First-principles data

DFT-PBEsol run on Pb₂Pd₃O₅ (Cmmm, no. 65), under 15 GPa (remark: doubtful) finished: mean density of states in a window of roughly ±0.2 eV centred on E_F = 0.558 states/eV per atom